compound & system & method & remark & 0 K bond dissociation energy [eV] \\
\hline
the gas-phase dissociation HfClBr → HfBr + Cl & - & PBE0-D3(BJ)//ωB97X-D3(BJ) & not checked against measurements & 5.29 \\
In(OAc)(g) dissociating to In(g) and OAc(g) & - & ωB97M-V//ωB97X-D3(BJ) & not checked against measurements & 4.42 \\
unimolecular decomposition of AlH$_2$(NCO)(g) to AlH(NCO)(g) and H(g) & - & CCSD(T)//ωB97X-D3(BJ) & not checked against measurements & 3.61 \\
unimolecular decomposition of Nb(O)H$_2$(g) to Nb(O)H(g) and H(g) & - & B2GP-PLYP-D3(BJ)//ωB97X-D3(BJ) & not checked against measurements & 2.84 \\
gas-phase dissociation SiMe3(NHSiMe3) → SiMe3 + NHSiMe3 & - & ωB97M-V//ωB97X-D3(BJ) & not checked against measurements & 5.03 \\
the gas-phase dissociation AlH(NHMe) → AlH + NHMe & - & B2GP-PLYP-D3(BJ)//ωB97X-D3(BJ) & not checked against measurements & 2.81 \\
gas-phase dissociation PhNMe2 → C8H10N (SMILES [CH2]N(C)c1ccccc1) + H & parent molecule: N,N-dimethylaniline & B2GP-PLYP-D3(BJ)//ωB97X-D3(BJ) & not checked against measurements & 3.75 \\
the gas-phase dissociation GeH3(SMe) → GeH2(SMe) + H & - & CCSD(T)//ωB97X-D3(BJ) & not checked against measurements & 3.46 \\
gas-phase dissociation WCl5(SMe) → WCl4(SMe) + Cl & - & B2GP-PLYP-D3(BJ)//ωB97X-D3(BJ) & not checked against measurements & 2.09 \\
gas-phase dissociation Ti(NMe2)3 → Ti(NMe2)2 + NMe2 & - & ωB97M-V//ωB97X-D3(BJ) & not checked against measurements & 3.57 \\
the gas-phase dissociation AlCl2(OiPr) → AlCl2 + OiPr & - & B2GP-PLYP-D3(BJ)//ωB97X-D3(BJ) & not checked against measurements & 4.94 \\
gas-phase dissociation V(NEtMe)2 → V(NEtMe) + NEtMe & - & ωB97M-V//ωB97X-D3(BJ) & not checked against measurements & 3.29 \\
unimolecular decomposition of MoH$_3$(g) to MoH$_2$(g) and H(g) & - & CCSD(T)//ωB97X-D3(BJ) & not checked against measurements & 2.42 \\
gas-phase dissociation B(allyl)Me2 → BMe2 + allyl & - & B2GP-PLYP-D3(BJ)//ωB97X-D3(BJ) & not checked against measurements & 3.67 \\
unimolecular decomposition of IF$_4$(g) to IF$_3$(g) and F(g) & - & ωB97M-V//ωB97X-D3(BJ) & not checked against measurements & 1.82 \\
In(CF$_3$)(g) dissociating to In(g) and CF$_3$(g) & - & r2SCAN-D4//ωB97X-D3(BJ) & not checked against measurements & 2.25 \\
gas-phase ScBr homolysis to Sc and Br & - & PBE0-D3(BJ)//ωB97X-D3(BJ) & not checked against measurements; includes a large, rough spin-orbit shift; a ground state's spin is unsure & 4.09 \\
the gas-phase dissociation RuCl2(CO)3 → RuCl2(CO)2 + CO & - & PBE0-D3(BJ)//ωB97X-D3(BJ) & not checked against measurements & 1.42 \\
gas-phase dissociation GaMe(iBu) → Ga(iBu) + CH3 & - & CCSD(T)//ωB97X-D3(BJ) & not checked against measurements & 1.44 \\
gas-phase dissociation Co(C2Me2)(CO)(NO) → Co(C2Me2)(CO) + NO & C2Me2: 2-butyne & ωB97M-V//ωB97X-D3(BJ) & not checked against measurements; spin-contaminated & 1.85 \\
reaction SnF(OH)$_2$(g) → SnF(OH)(g) + OH(g) & - & B2GP-PLYP-D3(BJ)//ωB97X-D3(BJ) & not checked against measurements & 1.59 \\
gas-phase dissociation AlMe(vinyl) → Al(vinyl) + CH3 & - & PBE0-D3(BJ)//ωB97X-D3(BJ) & not checked against measurements & 1.96 \\
gas-phase dissociation Sn(O)Me2 → Sn(O)Me + CH3 & - & B2GP-PLYP-D3(BJ)//ωB97X-D3(BJ) & not checked against measurements & 2.49 \\
unimolecular decomposition of MoI$_2$(g) to MoI(g) and I(g) & - & PBE0-D3(BJ)//ωB97X-D3(BJ) & not checked against measurements & 2.57 \\
gas-phase dissociation InMe(OAc) → InMe + OAc & - & CCSD(T)//ωB97X-D3(BJ) & not checked against measurements & 2.93 \\
unimolecular decomposition of CFBrI$_2$(g) to CFBrI(g) and I(g) & - & CCSD(T)//ωB97X-D3(BJ) & not checked against measurements & 1.82 \\
unimolecular decomposition of C$_5$F$_{12}$(g) to CF$_3$CF$_2$CFCF$_2$CF$_3$(g) and F(g) & parent molecule: perfluoropentane & r2SCAN-D4//ωB97X-D3(BJ) & not checked against measurements & 4.66 \\
unimolecular decomposition of InOI(g) to InI(g) and O(g) & - & r2SCAN-D4//ωB97X-D3(BJ) & not checked against measurements & 2.53 \\
gas-phase dissociation ZnCl(StBu) → ZnCl + StBu & - & ωB97M-V//ωB97X-D3(BJ) & not checked against measurements & 3.41 \\
gas-phase dissociation Sb(OMe)3 → Sb(OMe)2 + OCH3 & - & CCSD(T)//ωB97X-D3(BJ) & not checked against measurements & 3.36 \\
the gas-phase dissociation GeMe3I → GeMe2I + CH3 & - & CCSD(T)//ωB97X-D3(BJ) & not checked against measurements & 3.38 \\
the gas-phase dissociation CoFCl2 → CoCl2 + F & - & CCSD(T)//ωB97X-D3(BJ) & not checked against measurements & 2.89 \\